Simulation summary

At the DFT (r2SCAN) level, LiBa2Cu in P6_3/mmc shows a phonon-limited resistivity at 300 K along the most conductive direction (r2SCAN, with any spin-orbit correction) of 63.08 micro-ohm cm. At the DFT (r2SCAN) level, NaZr3Te6 in P-3m1 shows an atomic volume of 31 Å^3/atom. According to Meep, on r2SCAN, Gd2Ni2Pb in Cmmm has a WGP ER (λ = 248 nm) of 23.3 dB and a transmission of the wire grid at 248 nm of 47 %. According to hybrid DFT (HSE06), KCu3Te3 in R-3 has a total magnetic moment per atom of 0.0 μ_B/atom. According to r2SCAN+U, Mn3Al2O8 in C2/m (remark: the magnetic order is undecided) has a largest atom-resolved magnetic moment of 3.36 μB, a magnetization of 0.96 T and a ferromagnetic stabilization energy relative to the lowest competing magnetic order of 0.0 meV per magnetic atom. According to hybrid DFT (HSE06), Sr2Zn3O5 in Amm2 has a total magnetic moment per atom of 0.0 μ_B/atom. According to DFT (r2SCAN), the Ra2Sn (001) surface in Pnma has a workfunction of 2.3 eV. According to DFT (r2SCAN), Yb2Zn17 in R-3m has an electron–phonon coupling constant times mean square phonon energy in r2SCAN of 79 meV² and a r2SCAN logarithmically averaged phonon energy ħω_log of 12.6 meV. At the DFT (r2SCAN) level, the Be2PbSiP4 (001) surface in I-4 shows a surface formation energy of 0.8 J/m^2. At the r2SCAN+rVV10 level, PdSbAs in Pmn21 shows a modulus of rigidity of 40 GPa and a Young's modulus E of 107 GPa. At the Slack's formula on r2SCAN's elastic constants level, KAlSb4 in Pnma shows a lattice thermal conductivity at 300 K from the Slack model of 1.6 W m⁻¹ K⁻¹. Measurements on Si3N4 (amorphous) find a band gap of 5.0 eV (approximate value). According to G0W0 with the Bethe-Salpeter equation (from r2SCAN), beta-Si3N4 (remark: estimated for the indirect exciton, with the direct one at 6.52 eV) has a calculated optical band gap (G0W0-BSE) of 6.28 eV. At the r2SCAN+rVV10 level, Pd3AgBi in P2_1/m shows a modulus of rigidity of 30 GPa and a Young's modulus E of 84 GPa. At the AMSET without the carriers' screening of phonons (r2SCAN's bands fitted to HSE06's, with spin-orbit coupling) level, SrCaP2 in P-62m shows a relative contribution of polar optical phonons to electron scattering in the pure crystal at 900 K of 88 %, an n-type power factor anisotropy at 900 K (AMSET, best-axis peak over worst-axis value at the same doping) of 10.2, a maximum n-type power factor along the best axis at 900 K (AMSET) of 56.9 μW/(cm K²), an electrical conductivity σ calculated with AMSET for 10¹⁹ cm⁻³ electron doping at 900 K of 17 S/cm and a μe (n = 10¹⁹ cm⁻³, 900 K, AMSET) of 10 cm² V⁻¹ s⁻¹. At the r2SCAN, on the structure from r2SCANh, of the electrons alone, at long wavelengths level, SbAsSe3 in Pnma shows a refractive index from the r2SCAN meta-GGA of 3.836 and a r²SCAN-calculated refractive index anisotropy Δn of 1.228. As measured, NaReO4 (I41/a) has a formation enthalpy of -1.803 eV/atom (298 K). At the r2SCAN+rVV10 level, scheelite-type NaReO4 shows an E_f of -2.0 eV atom⁻¹. At the DFT (r2SCAN) level, LaYO2(O2) in Cm shows a hydrostatic piezoelectric coefficient dh of 0.83 pC/N, a maximum shear-mode piezoelectric charge coefficient of 5.9 pC/N and a maximum thickness-shear electromechanical coupling coefficient k² of 0.9 %. At the DFT (r2SCAN) level, Cu3TiSe4 in P-43m shows a r2SCAN resistivity of a square wire of width 8 nm at 300 K of 166.8 micro-ohm cm. At the DFT (r2SCAN) level, Y2AsS in R-3m shows an rms Fermi velocity of 8.54 10⁵ m/s, a plasma frequency along the a axis of 4.82 eV, a ħω_p,b of 4.82 eV and an ωp (E ∥ c) of 5.30 eV. According to DFT (r2SCAN), the Li2CoIn8 (101) surface in P4/mmm has a surface formation energy of 0.6 J/m^2. At the hybrid DFT (HSE06) level, Cu2In2SeS3 in C2 shows an atomic volume of 22 Å^3/atom. According to DFT (r2SCAN), ScNi2Si2 in I4/mmm has a r2SCAN electron-phonon resistivity at 300 K in the lowest-resistivity direction of 11.01 micro-ohm cm. According to DFT (r2SCAN), YAgPb in P-62m has an atomic volume of 25 Å^3/atom. At the r2SCAN+U level, Ni2FeSbO6 in R3 (temperature: 300) shows a four-phonon contribution to the total scattering rate of heat-carrying phonons at 300 K (BTE, r2SCAN+U) of 3.0 % and a phonon mean free path at 50% cumulative lattice thermal conductivity at 300 K (BTE, r2SCAN+U) of 74.4 nm.